Calculations on Pb4GeSn3 [Cmm2] (+1.2% uniaxial strain along [001]) with HSE06 hybrid DFT yield a DOS within ~0.2 eV of EF of 0.123 states/eV per atom, an energy relative to the unstrained structure of 0.589 meV/atom and a uniaxial stress (tension positive) of 0.413 GPa.
Calculations on Ca2LaTaO6 [R-3] with OFR2 yield an atomic volume of 14.3 Å³/atom.
With r2SCAN meta-GGA, we obtain for Ca3ZnO4 [Cmmm] (-2.4% uniaxial strain along [001]) an energy relative to the unstrained structure of 3.616 meV/atom and a uniaxial stress (tension positive) of -3.931 GPa.
With HSE06 hybrid DFT, we obtain for K2BrI [R-3m] an atomic volume of 41.2 Å³/atom.
With GGA-PBEsol, we obtain for Ag2HgSiSSe3 [Cm] an atomic volume of 24.1 Å³/atom.
With HSE06 hybrid DFT, we obtain for MgLaCo2P2 [P-3m1] an atomic volume of 15.4 Å³/atom.
Calculations on In4BN2Sb3 [R3m] with r2SCAN meta-GGA (remark: without LO-TO splitting) yield a highest-frequency Γ mode without LO–TO splitting of 1045 1/cm.
Calculations on KVOBr3Cl [P1] (+0.75% biaxial strain in the (001) plane) with GLLB-SC yield a theoretical band gap Eg of 1.65 eV.
With Hartree-Fock, we obtain for ZrTiPd2Si2 [P-4m2] an atomic volume of 18.3 Å³/atom.
Calculations on WAlS4 [P21/c] with HSE06 hybrid DFT (remark: doubtful: a missing or small moment may come from starting with too little spin, or none) yield a DOS within ~0.4 eV of EF of 0.323 states/eV per atom.
Calculations on YTaAl4 [F-43m] with GGA-PBEsol yield a DOS within ~0.2 eV of EF of 0.317 states/eV per atom, a G_VRH of 79.19 GPa, a Young's modulus (Voigt–Reuss–Hill average) of 193.5 GPa, an elastic stiffness coefficient c11 of 232.3 GPa, an elastic stiffness coefficient c12 of 57.54 GPa and an elastic stiffness coefficient c44 of 74.14 GPa.
Calculations on MgSnP2 [I-42d] with GGA-PBEsol yield a theoretical minimum direct energy gap of 1.253 eV.
With HISS, we obtain for LaY3Ag4Te8 [P1] a theoretical band gap Eg of 1.57 eV.
With r2SCAN meta-GGA, we obtain for BiSb3In4O12 [Pm] an average distance from Bi to its 3 nearest neighbors of 2.200 Å and an average distance from Sb to its 3 nearest neighbors of 2.041 Å.
Calculations on InBiTe2 [R3m] with GGA-PBEsol yield a G_VRH of 15.19 GPa, a Young's modulus (Voigt–Reuss–Hill average) of 39.21 GPa, an elastic stiffness coefficient c11 of 44.75 GPa, an elastic stiffness coefficient c12 of 19.52 GPa, an elastic stiffness coefficient c13 of 24.03 GPa and an elastic stiffness coefficient c33 of 60.32 GPa.
Calculations on MgZn2Se3 [P-4m2] with PET-OMAD-S (machine-learned potential) yield an elastic stiffness coefficient c44 of 26.72 GPa, a Hill-averaged Poisson ratio of 0.331, a polycrystalline P-wave velocity of 4.277 km/s, a polycrystalline transverse sound velocity of 2.152 km/s and a Debye temperature (elastic) of 250.6 K.